Within PET-OMAD-S (machine-learned potential), monoclinic ZrAlNb2C3 [Cm, No. 8] is found to have a polycrystalline shear wave velocity of 4.019 km/s and an elastic Debye temperature θD of 570.8 K.